Computed values

Q: What does DFT (PBEsol) give for a thin film exposing the (11-20) face of Ta<sub>4</sub>SnC<sub>2</sub>P (thickness ≈ 8 Å, indices referred to the ordered cell, Al substituted for the outermost Sn)?
A: The mean nearest-neighbor separation is 2.264 Å, the thickness between the outermost atoms is 6.869 Å and the nearest-neighbour distance from a substitution site to the rest of the slab is 2.921 Å.

Task: estimate the r²SCAN+D3(BJ)-ATM result for a MgSc<sub>5</sub>Se<sub>6</sub>(010) slab (C2/m) (11.5 Å thin film) (remark: doubtful: it includes the strain energy of another functional's geometry).
Answer: surface formation energy 1.06 J m-2

Task: estimate the HSE06 hybrid DFT result for a La<sub>3</sub>Ni<sub>7</sub>Cu<sub>2</sub>(100) slab (C2/m) (8.2 Å thin film) (remark: doubtful: it includes the strain energy of another functional's geometry).
Answer: surface formation energy 1.27 J m-2

Task: estimate the DFT-LDA result for B<sub>C</sub> in U<sub>2</sub>RhC<sub>2</sub> (I4/mmm) (substituted fraction x = 1/10).
Answer: density of states within about 0.4 eV of the Fermi energy 1.780 states/eV per atom, spin polarisation in the vicinity of the Fermi level 20.75 %, total spin magnetic moment of the cell 4.828 μ_B and maximum spin magnetic moment on a single atom 0.401 μ_B

Q: What does r2SCAN meta-GGA give for the (110) surface of Y3PdCu2 (P4/mmm) (7.3 Å film)?
A: The density of states within about 0.2 eV of the Fermi energy is 0.785 states/eV per atom.

Q: What does MS-B86bl give for the (100) surface of Ti2NbVO8 (Imm2) (9.8 Å film) (remark: doubtful: it includes the strain energy of another functional's geometry)?
A: The surface formation energy is 0.68 J m-2.

Task: estimate the HSE06 hybrid DFT result for a Hf<sub>6</sub>N<sub>5</sub>(110) slab (C2/m) (4.6 Å thin film).
Answer: workfunction 3.57 eV

Q: What does HSE06 hybrid DFT give for the (001) surface of ZnO2 (Pa-3) (4.9 Å film)?
A: The surface formation energy is 0.60 J m-2.

Q: What does r2SCAN meta-GGA give for Ti<sub>W</sub> in NbW<sub>2</sub>MoCo<sub>8</sub> (P-4m2) (substituted fraction x = 1/4)?
A: The density of states within about 0.4 eV of the Fermi energy is 1.056 states/eV per atom, the spin polarisation in the vicinity of the Fermi level is -20.81 %, the total spin magnetic moment of the cell is 29.7 μ_B and the maximum spin magnetic moment on a single atom is 1.832 μ_B.

Task: estimate the vdW-DF3-opt1 result for a SrPd<sub>2</sub>GaSn(100) slab (P4/nmm) (9.2 Å thin film).
Answer: calculated energy band gap 0.00 eV

Q: What does r²SCAN+D3(BJ)-ATM give for a V<sub>2</sub>Al<sub>3</sub>(001) slab (P4<sub>1</sub>32) (6.6 Å thin film)?
A: The density of states within about 0.2 eV of the Fermi energy is 0.871 states/eV per atom.

Q: What does DFT (PBEsol) give for a neutral O vacancy (4-fold site) in Ag2In2GeO6 (C2/m) (33-atom cell)?
A: The calculated width of the largest electronic gap close to E<sub>F</sub> is 1.208 eV and the calculated electronic gap between occupied and empty levels is 1.208 eV.

Q: What does r²SCAN+rVV10 give for Ir3Ni5 (Cmmm)?
A: The density of states within about 0.4 eV of the Fermi energy is 1.386 states/eV per atom.

Task: estimate the r²SCAN+SOC result for a BaSr<sub>2</sub>Zn(110) slab (P4mm) (5.7 Å thin film).
Answer: calculated energy band gap 0.00 eV

Task: estimate the DFT (PBEsol) result for Zn<sub>Ni</sub> (11-fold site) in CaNi<sub>6</sub>As<sub>4</sub> (P-6m2) (substituted fraction x = 1/18).
Answer: substitution energy E<sub>sub</sub> 0.86 eV

Q: What does HSE06 hybrid DFT give for a Sc<sub>5</sub>AuCu<sub>4</sub>(101) slab (P4/mmm) (12.7 Å thin film)?
A: The workfunction is 3.55 eV.

Q: What does PET-OMat-S (machine-learned potential) give for Ag2PbMnCl6 (R-3)?
A: The bulk elastic modulus is 31 GPa.

Q: What does r²SCAN+rVV10 give for Nb substituting for Cr in CrO2F2 (P21/c) (1 in 8) (remark: doubtful: this method may have relaxed the cell to another structure than the given one)?
A: The a-axis length is 7.681 Å, the b is 4.296 Å, the c-axis length is 8.382 Å, the mean dopant–neighbour distance over the 4 closest atoms is 1.842 Å and the change in average atomic volume is 0.662 %.

Task: estimate the BLYP result for an Y<sub>3</sub>Sb<sub>2</sub>Te(10-10) slab (P-3m1) (11.2 Å thin film).
Answer: workfunction 3.09 eV

Q: What does TASK give for S<sub>Se</sub> (site 3 of 4) in AsSe<sub>2</sub> (C2/m) (substituted fraction x = 1/24)?
A: The calculated width of the largest electronic gap close to E<sub>F</sub> is 1.156 eV and the calculated electronic gap between occupied and empty levels is 1.156 eV.

Task: estimate the sX-LDA result for the (11-20) surface of HfTeH2 (R3m) (10.6 Å film).
Answer: calculated energy band gap 1.27 eV

Task: estimate the HSE06+D3(BJ) result for Ta2Se (P4/nmm).
Answer: density of states within about 0.4 eV of the Fermi energy 0.497 states/eV per atom

Q: What does DFT (PBEsol) give for Hf<sub>8</sub>CN<sub>5</sub> (P1)?
A: The density of states within about 0.4 eV of the Fermi energy is 0.462 states/eV per atom.

Q: What does vdW-DF2 give for the (110) surface of Y5PdAl4 (P4/mmm) (7.5 Å film)?
A: The workfunction is 3.88 eV.